Simulation summary

Formula  Symmetry  Case  Functional  Remark  Surface formation energy [J/m²]
pyrite-type palladium pernitride  -  (001) facet, 12.1 Å slab  HISS  doubtful: it includes the strain energy of another functional's geometry  -3.52
tin sesquiselenide (Sn2Se3)  R-3c  (10-11) facet, 8.7 Å slab  DFT-PBEsol  -  0.34
YNiGe2  Cmcm  (100) facet, 6.1 Å slab  DFT-HSE06  doubtful: it includes the strain energy of another functional's geometry  1.44
CoNi2Cu  R-3m  (11-20) facet, 3.7 Å slab  DFT-r2SCAN  -  2.33